formula, symmetry, functional, E_form [eV per atom], expt.
Ba(O₂)₂ (barium superoxide), P2₁/c, DFT-r2SCAN, -1.2, -
orthorhombic barium disilicate, -, DFT-r2SCAN, -3.1, formation enthalpy -2553.1 kJ/mol (298 K)
FeIn(BO₃)₂, R3̄, r2SCAN+U, -2.3, -
Lu₃AlO₆, R3̄, DFT-r2SCAN, -3.7, -
Ca₄ZrTi₃Si₄O₂₀, P1̄, DFT-r2SCAN, -3.3, -
CuInSiS₄, I4̄, DFT-r2SCAN, -0.7, -
CaAu2SiTe4, I222, r2SCAN+rVV10, -0.4, -
YNi2SbO6, R3, r2SCAN+U, -2.1, -
Zn₃BeO₄, I4̄2m, DFT-r2SCAN, -1.9, -
FeSn2(BO3)2, C2/m, r2SCAN+U+rVV10, -1.9, -
orthorhombic Sr₂VO₄, -, r2SCAN+U, -3.0, -
Er₃CuSiS₇, P6₃, DFT-r2SCAN, -1.8, -
TaOF₃ (tantalum oxide trifluoride), Cmcm, r2SCAN+rVV10, -3.4, -
NiMnSe₂, P3̄m1, DFT-r2SCAN, -0.6, -
MgV₄O₁₀, Amm2, r2SCAN+U, -2.4, -
AgZn₂AlO₄, I4̄2m, DFT-r2SCAN, -1.8, -
MgZr₄O₉, C2/m, DFT-r2SCAN, -3.6, -
Cu₂HgSnSeS₃, Cm, DFT-r2SCAN, -0.4, -
Ba₃AlO₅, I4/mcm, DFT-r2SCAN, -2.8, -
BaNd₂PdO₅, P4/mbm, DFT-r2SCAN, -2.9, -
SrOs₂P₂, I4/mmm, DFT-r2SCAN, -0.8, -
BaNbF7, P21/m, DFT-r2SCAN, -3.7, -
LaBi₂O₄I, P4/mmm, DFT-r2SCAN, -2.1, -
Sr₂Nb₂O₇ (strontium pyroniobate), C2/m, DFT-r2SCAN, -3.1, -
GaAlSe₃, Cc, r2SCAN+rVV10, -0.8, -
Bi2OSe2, Cmc21, r2SCAN+rVV10, -0.7, -
Ba₂GaHP₄O₁₄, P1̄, DFT-r2SCAN, -2.6, -
BSe (boron monoselenide), R3̄m, r2SCAN+rVV10, -0.2, -
HfZrSi2O8, I-4m2, DFT-r2SCAN, -3.4, -
AlWO₄, Cmmm, r2SCAN+U, -2.7, -
Mg₂Ni₃P, R3̄m, DFT-r2SCAN, -0.5, -
ThSiTe, I4/mmm, r2SCAN+rVV10, -1.0, -